Crystal; Space group; System; Method; Remark; Work function φ [eV]
GeSeTe; #156; atomically thin sheet, 2 layers; rMS-RPBEl; doubtful; 5.06
NbRhNi2 intermetallic; #59; (001) facet, 13.8 Å film; r²SCAN+rVV10; -; 4.69
Fe2NiGa intermetallic; #139; (100) facet, 3.5 Å film; HSE; -; 4.34
Ba2Pb intermetallic; #62; (001) facet, 15.9 Å film; GGA-PBEsol; -; 2.81
VAl12 intermetallic; #204; (001) facet, 7.5 Å film; r²SCAN; -; 4.19
CuPS; Pnma; (010) surface, 8.8 Å film; GGA-PBEsol; -; 5.04
Ni5Al intermetallic; #189; (10-10) facet, 11.2 Å film; r²SCAN; -; 4.32
SiBiTe3; -; point defect Sn_Bi in a sheet, 1 in 6; HSE; doubtful; 5.13
Nb3AsP2(010); #43; 3.6 Å film; BEEF-vdW; -; 4.44
calcium platinum arsenide Ca2PtAs2; -; (001) slab, about 10 Å thick (on the ordered crystal's own axes); HSE; -; 4.45
Y3AsS2; P-3m1; (10-10) surface, 3.4 Å film; vdW-DF2; doubtful; 4.24
PtPd2Cu intermetallic; #63; (110) facet, 10.8 Å film; vdW-DF2; -; 5.44
RuIrNi2Al4; R-3m; (11-20) surface, 6.2 Å film; HSE; -; 4.87
TiTaNb2C3; R3m; (11-20) surface, 4.7 Å film; HSE03; -; 3.71
LaZn2As2; -; (10-11) film, about 10 Å thick (on the ordered crystal's own axes); HSEsol+SOC; -; 3.34
Ba2ZnIn intermetallic; #225; (110) facet, 14.5 Å film; HSE; -; 2.61
Ti5AlPb2 intermetallic; #140; (101) facet, 11.6 Å film; optPBE-vdW; -; 4.00
AgCu3 intermetallic; #129; (001) facet, 13.7 Å film; GGA-PBEsol; -; 4.46
strontium lanthanum iridium germanide SrLaIr2Ge4; #38; (010) facet, 8.8 Å film; optB88-vdW; -; 3.32
ScNiCu intermetallic; #63; (100) facet, 5.9 Å film; r²SCAN; -; 4.01
Mg6In2Ga intermetallic; #189; (10-10) facet, 6.9 Å film; r²SCAN+SOC; -; 3.99
Cu8Sb; -; (110) film, about 11 Å thick, with Ag for the outermost Cu; HSE; -; 4.59
Zr2ZnSi; Amm2; (010) surface, 3.8 Å film; rev-vdW-DF2; -; 3.95
MgIr4 intermetallic; -; (110) slab, about 13 Å thick ({210} on the underlying cubic axes), with Pt for the outermost Ir; optB88-vdW; -; 5.11